Calculated properties

Task: estimate the r2SCAN+rVV10 result for a surface Ti atom (bonded to 7 Si, and to N of the adsorbate; 0.1 Å below the adsorbate-free surface's top heavy atom) beside intact adsorbed N2 on bare C54-TiSi2(001) (coverage 0.64 per nm²) (remark: the thin slab distorts; the surface is metastable, as it has a lower form; a bond of the surface opens).
Answer: min. Ti-Si bond distance 2.51 angstrom, length of the longest titanium–silicon bond 3.10 angstrom and bond length between surface Ti and adsorbate N 2.05 angstrom